C2 Ge2 Si3 Sn1 in C2 was studied in HSE06, where its theoretical widest gap near the Fermi level equals 0.849 eV and its theoretical gap between filled and empty levels equals 0.849 eV.

As measured, undoped Gd2Ti2O7 (cubic pyrochlore, Fd-3m) has a band gap of 3.5 eV. Within HSEsol, a Eu atom occupying a Gd lattice site in Gd<sub>2</sub>Ti<sub>2</sub>O<sub>7</sub> pyrochlore (sublattice concentration 1/8) (remark: doubtful) is found to have a theoretical widest gap near the Fermi level of 3.353 eV.